Calculated properties

- an extra Zn atom in amorphous Ta2O5, charge +2, mean over cells: DD-PBE0 on r2SCAN geometries (remark: not checked against measurements; a learned potential made the glass) effective migration barrier over 10 Å, measured from the lowest site 1.40 eV
- additional cobalt atom in the amorphous Si2N2O matrix, charge +1, mean over cells: PBEsol on r2SCAN geometries (remark: not checked against measurements; a learned potential made the glass; the guest binds to a flaw of the glass in some cells) effective migration barrier over 10 Å, measured from the lowest site 1.66 eV
- extra Cs atom in organosilicate glass (SiCOH) with CH2 as a quarter of its bridges, charge +1, mean over cells: r2SCAN+rVV10 on r2SCAN geometries (remark: not checked against measurements; the glass is a bond-switching model; a lower path may be missing) effective migration barrier over 10 Å, measured from the lowest site 1.45 eV
- extra Li atom in fluorosilicate glass (SiOF) with 7% F, charge +1, mean over cells: PBEsol on r2SCAN geometries (remark: not checked against measurements; the glass is a bond-switching model) effective migration barrier over 10 Å, measured from the lowest site 0.62 eV
- additional aluminum atom in the amorphous Ta3N5 matrix, charge +3, mean over cells: PBEsol on r2SCAN geometries (remark: not checked against measurements; a learned potential made the glass; a lower path may be missing) effective migration barrier over 10 Å, measured from the lowest site 2.85 eV
- additional copper atom in the amorphous HfO2 matrix, charge 0, mean over cells: PBEsol on r2SCAN geometries (remark: not checked against measurements; a learned potential made the glass; charge or spin leaves the guest in some cells; a lower path may be missing; a saddle is unconfirmed; an electronic state is unsure) effective migration barrier over 10 Å, measured from the lowest site 1.72 eV
- additional copper atom in the amorphous Ga2O3 matrix, charge +2, mean over cells: DD-PBE0 on r2SCAN geometries (remark: not checked against measurements; a learned potential made the glass; a lower path may be missing) effective migration barrier over 10 Å, measured from the lowest site 3.35 eV
- additional aluminum atom in the amorphous Al2SiO5 matrix, charge 0, mean over cells: PBEsol on r2SCAN geometries (remark: not checked against measurements; a learned potential made the glass; a lower path may be missing) effective migration barrier over 10 Å, measured from the lowest site 3.02 eV